Calculations on pentatungsten trisilicide (space group I4/mcm, #140) with DFT-r2SCAN yield a volume of 14.3 Å³ per atom.

With DFT-r2SCAN, we obtain for a ScRbS2(10-11) slab (space group R-3m, #166) a surface energy of 0.46 J/m².